Simulation summary

formula	symmetry	system	method	remark	strain perpendicular to the (0001) plane [%]
CuAlAsCl	R3m	-2.4% isotropic strain within the (0001) plane	DFT (PBEsol)	-	1.702
CdZn₃S₂Se₂	P3m1	-3.6% isotropic strain within the (0001) plane	DFT (PBE)	-	2.302
Ga₄Se₃S	R3m	-1.6% isotropic strain within the (0001) plane	PBE+D3(BJ)	-	0.941
WS₂ (tungsten disulphide)	P6₃/mmc	+1% isotropic strain within the (0001) plane	PBE+D3(BJ)	-	-0.314
Hf₂Zr₂TiN₅	R3̄m	+0.5% isotropic strain within the (0001) plane	DFT (PBEsol)	-	-0.410
Al₂NP	R3m	-2% isotropic strain within the (0001) plane	PBE+D3(BJ)	-	1.041
CsBiF₆ (cesium hexafluorobismuthate)	R3̄	+0.5% isotropic strain within the (0001) plane	DFT (PBE)	-	-0.212
wurtzite zinc(II) selenide	-	-1.5% isotropic strain within the (0001) plane	DFT (PBE)	-	0.876
Na₃LiCl₃I	R3m	+2% isotropic strain within the (0001) plane	DFT (PBEsol)	-	-1.647
Hf₂ZrSe₆	P3̄m1	+0.8% isotropic strain within the (0001) plane	PBE+D3(BJ)	-	-0.312
VSn₂S₃Se₃	P3m1	-3% isotropic strain within the (0001) plane	PBE+D3(BJ)	-	2.490
GaAlAsSb	R3m	+0.8% isotropic strain within the (0001) plane	DFT (PBE)	-	-0.359
NbWAl₁₀	P312	+0.75% isotropic strain within the (0001) plane	DFT (PBE)	-	-0.391
Li2TaNbO6	R3	+2% biaxial strain in the (0001) plane	DFT (PBE)	-	-0.471
RbC₈ (rubidium graphite)	P6/mmm	+1% isotropic strain within the (0001) plane	DFT (PBEsol)	doubtful	-0.915
GaAl4P5	R3m	+3% biaxial strain in the (0001) plane	DFT (PBEsol)	-	-1.541